1. the aqueous conversion of [RuF3(OH)2(H2O)]⁻ (octahedral, triplet) to [RuF3(OH)2(H2O)]⁻ (octahedral, singlet): PBE0-D3(BJ)/SMD//B3LYP-D4 with no outer waters (remark: not checked against measurements) standard Gibbs energy change at 25 °C 66.0 kJ/mol
2. the aqueous conversion of [In(C4H4O5)(H2O)3]⁺ (octahedral, singlet, ligand bound by 1 alcohol OH and 2 carboxyl O, protonated at coordinated alcohol O) to [In(C4H4O5)(H2O)4]⁺ (pentagonal bipyramidal, singlet, ligand bound by 1 alcohol OH and 2 carboxyl O, protonated at coordinated alcohol O), balanced by liquid water; ligand, in any protonation state: L-malate: LC-ωPBE-D3(BJ)/SMD//B3LYP-D4 with no outer waters (remark: not checked against measurements) standard Gibbs energy change at 25 °C 17.8 kJ/mol
3. aqueous conversion of [FeCl(OH)(H2O)4]⁺ (octahedral, sextet) to [FeCl(OH)(H2O)3]⁺ (trigonal bipyramidal, sextet), balanced by liquid water: r²SCAN-D4/SMD//B3LYP-D4 with no outer waters (remark: not checked against measurements) standard Gibbs energy change at 25 °C 11.8 kJ/mol
4. the aqueous conversion of [Ca(HPO4)(H2O)7] (dodecahedral, singlet, ligand bound by 1 phosphoryl O, protonated at phosphoryl O) to [Ca(HPO4)(H2O)6] (pentagonal bipyramidal, singlet, ligand bound by 1 phosphoryl O, protonated at phosphoryl O), balanced by liquid water; ligand, in any protonation state: phosphate: r²SCAN-D4/SMD//B3LYP-D4 with no outer waters (remark: not checked against measurements) standard Gibbs energy change at 25 °C -2.6 kJ/mol
5. aqueous conversion of [Fe(NH3)(OH)(H2O)3]⁺ (trigonal bipyramidal, quintet) to [Fe(NH3)(OH)(H2O)2]⁺ (tetrahedral, quintet), balanced by liquid water: r²SCAN-D4/SMD//B3LYP-D4 with no outer waters (remark: not checked against measurements) standard Gibbs energy change at 25 °C 11.5 kJ/mol
6. aqueous conversion of [VO2(H2PO4)(H2O)3] (octahedral, singlet, ligand bound by 1 phosphoryl O, protonated at phosphoryl O ×2) to [VO(H2PO4)(OH)2] (tetrahedral, singlet, ligand bound by 1 phosphoryl O, protonated at phosphoryl O ×2), balanced by liquid water; ligand, in any protonation state: phosphate: ωB97M-V/SMD//B3LYP-D4 with 12 explicit outer waters and a learned potential's vibrations (remark: not checked against measurements; unsure by about 10 kJ/mol) standard Gibbs energy change at 25 °C 8.0 kJ/mol
7. aqueous conversion of [Ni(C2H4NO2)(OH)(H2O)3] (octahedral, triplet, ligand bound by 1 amine N and 1 carboxyl O) to [Ni(C2H4NO2)(OH)(H2O)2] (square pyramidal, triplet, ligand bound by 1 amine N and 1 carboxyl O), balanced by liquid water; ligand, in any protonation state: glycinate: PBE0-D3(BJ)/SMD//B3LYP-D4 with no outer waters (remark: not checked against measurements) standard Gibbs energy change at 25 °C 3.3 kJ/mol
8. the aqueous conversion of [Zr(O2)(OH)2(H2O)2] (roughly trigonal prismatic, singlet, ligand bound by 2 O) to [Zr(HO2)(OH)3(H2O)2] (octahedral, singlet, ligand bound by 1 O, protonated at O), balanced by liquid water; ligand, in any protonation state: peroxide: ωB97M-V/SMD//B3LYP-D4 with no outer waters (remark: not checked against measurements) standard Gibbs energy change at 25 °C 13.3 kJ/mol
9. the aqueous conversion of [Ge(H2O)4]²⁺ (distorted seesaw, singlet) to [Ge(H2O)5]²⁺ (square pyramidal, singlet), balanced by liquid water: PBE0-D3(BJ)/SMD//B3LYP-D4 with no outer waters (remark: not checked against measurements) standard Gibbs energy change at 25 °C 9.4 kJ/mol
10. the aqueous conversion of [Pt(SO4)(H2O)3] (square planar, singlet, ligand bound by 1 sulfuryl O) to [Pt(SO4)(H2O)2] (square planar, singlet, ligand bound by 2 sulfuryl O), balanced by liquid water; ligand, in any protonation state: sulfate: r²SCAN-D4/SMD//B3LYP-D4 with no outer waters (remark: not checked against measurements) standard Gibbs energy change at 25 °C 10.3 kJ/mol
11. aqueous conversion of [Cu(SO4)(H2O)5] (octahedral, doublet, ligand bound by 1 sulfuryl O) to [Cu(SO4)(H2O)3] (square pyramidal, doublet, ligand bound by 2 sulfuryl O), balanced by liquid water; ligand, in any protonation state: sulfate: ωB97M-V/SMD//B3LYP-D4 with no outer waters (remark: not checked against measurements) standard Gibbs energy change at 25 °C -1.3 kJ/mol
12. the aqueous conversion of [Cu(HO2)(OH)(H2O)3] (square pyramidal, doublet, ligand bound by 1 O, protonated at O) to [Cu(O2)(H2O)] (linear, doublet, ligand bound by 1 O), balanced by liquid water; ligand, in any protonation state: peroxide: LC-ωPBE-D3(BJ)/SMD//B3LYP-D4 with no outer waters (remark: not checked against measurements) standard Gibbs energy change at 25 °C -27.0 kJ/mol